adsorbate-free Ru(0001), surface Ru atom (bonded to 9 Ru, and to Cl and Al of the adsorbate; level with the adsorbate-free surface's top heavy atom) beside intact adsorbed AlMe2Cl, adsorbate coverage of 0.99 per nm² by PBEsol ΔSCF on r2SCAN+rVV10 geometries (remark: its lab check passed, but had no case like this; at best metastable, as a reacted form is lower) -> Ru 3d5/2 BE (vs. E_F, one-point calibration to experiment) 279.74 eV, E_B(Ru 3d5/2) − E_B(substrate Ru 3d5/2) -0.25 eV